DFT results

When LuTiGe [I4/mmm] is calculated with r²SCAN, the theoretical density is 8.18 g cm⁻³, the decomposition energy (negative if stable) is 12 meV/atom, the crystal binding energy relative to isolated atoms is 5.07 eV/atom and the electronic density of states at the Fermi level N(EF) is 0.43 per eV per atom.
When HgSiO₂ [P6/mmm] is calculated with r²SCAN, the theoretical density is 5.64 g cm⁻³, the decomposition energy (negative if stable) is 56 meV/atom, the crystal binding energy relative to isolated atoms is 4.91 eV/atom and the electronic density of states at the Fermi level N(EF) is 0.01 per eV per atom.